Computed values

HSE06 run on ramsdellite TiO2, biaxial ε∥ = +2.4%, (100) plane finished: theoretical band gap = 4.04 eV; vs experiment: unstrained TiO2 (tetragonal): band gap 3.1 eV
r²SCAN+D3(BJ) run on Sr2TeBr2 (R-3m), +2.25% uniaxial deformation along [0001] finished: theoretical band gap = 3.24 eV
LDA run on NbMoGe2 (Imm2) finished: theoretical band gap = 0.00 eV
HSE06 run on Ta2Sr2O7 (C2/m) finished: theoretical band gap = 6.14 eV; vs experiment: Ta2Sr2O7 (Cmcm): band gap 4.6 eV (powder)
HSE06 run on ZnPt2Mg3Si2 (P3m1) finished: theoretical band gap = 0.00 eV
HSEsol run on SnCo2Mn (Fm-3m) finished: theoretical band gap = 0.00 eV
r²SCAN+D3(BJ) run on ZnCdS2 (P3m1) finished: theoretical band gap = 1.87 eV
WC run on L12 FePd3 (Pm-3m), +1.5% biaxial strain in the (110) plane finished: theoretical band gap = 0.00 eV; vs experiment: unstrained FePd3 (Pm-3m): band gap 0 eV (a metal, no gap)
LDA run on CsSnTeS2 (P1) finished: theoretical band gap = 1.12 eV
HLE17 run on ScGeSbSe4 (R3m) finished: theoretical band gap = 0.49 eV
revTPSS run on Al2CuZr (P4/mmm) finished: theoretical band gap = 0.00 eV
HSE06 run on ZnHg2PbTe4 (R3m) finished: theoretical band gap = 0.96 eV
PBE0 run on CoLaH6 (R-3m), biaxial ε∥ = -1%, (0001) plane finished: theoretical band gap = 3.82 eV
PBE0-1/3 run on Cd3ZnTe4 (Amm2), -1.5% uniaxial strain along [100] finished: theoretical band gap = 2.71 eV
TASK run on HgCd3MgTe5 (R3m) finished: theoretical band gap = 1.12 eV
HSE06 run on Zn3Se2Te (P3m1) finished: theoretical band gap = 1.47 eV